- Ga5Rh6Fe in Cmmm: r²SCAN states at the Fermi level per eV per atom of its element (Fe 3d) 0.88, states at the Fermi level per eV per atom of its element (Rh 4d) 0.34, states at the Fermi level per eV per atom of its element (Ga 4s) 0.010, states at the Fermi level per eV per atom of its element (Ga 4p) 0.11
- PdMgAs in P4/nmm: r²SCAN (remark: metallic, and in good metals electrons carry most of the heat) bulk over shear modulus 3.02, longitudinal sound speed 4.49 km/s, transverse sound speed 2.15 km/s, mean sound speed 2.42 km/s, Debye temperature 276 K, minimum lattice thermal conductivity 0.72 W/(m K)
- CaPdCu4 in P-6m2: r²SCAN mean Bader charge (Ca) 1.41 e, mean Bader charge (Pd) -0.72 e, mean Bader charge (Cu) -0.17 e
- MgGaVO4 in P4122: r2SCAN+U mean electron mass 4.40 m_e
- NpAc2K3S6 in C2/m: r2SCAN+rVV10 energy above hull 6 meV/atom, cohesive energy 4.92 eV/atom, density 4.70 g/cm³, formation energy with spin-orbit coupling -2.084 eV/atom
- RbTeF5 in Pnma: r²SCAN energy of formation -2.6 eV/atom
- RuCs3O3 in Cmcm: r2SCAN+rVV10 energy above hull 0.0 meV/atom, cohesive energy 3.88 eV/atom, density 5.19 g/cm³
- TiZrC in C2/m: r²SCAN bulk modulus 128 GPa